Simulation summary

HfTi2N2 (hafnium titanium nitride) (No. 71), (100) surface plane, t_film = 7.7 Å
functional: hybrid DFT (HSE06)
density of states within about 0.2 eV of the Fermi level: 0.551 states/eV per atom

1T-CS2Ta2, 2D sheet, layer number N = 1
functional: DFT (LDA)
remark: doubtful: it includes the strain energy of another functional's geometry
formation energy: -1.06 eV per atom